We ran r2SCAN meta-GGA on Pd5ZnAs (P4/mmm) and found that its root-mean-square Fermi velocity is 6.93 10⁵ m/s, its plasma frequency along a is 4.56 eV, its plasma frequency along b is 4.56 eV and its plasma frequency along c is 5.50 eV.
We ran Boltzmann equation in r²SCAN+U on SrMnO3 (Pm-3m) and found that its share of the lattice thermal conductivity that is tunnelling between modes at 300 K by the Boltzmann equation in r2SCAN+U is 7.20 % and its mean width of the phonons, as a share of their frequency, at 300 K by the Boltzmann equation in r2SCAN+U is 3.65 %.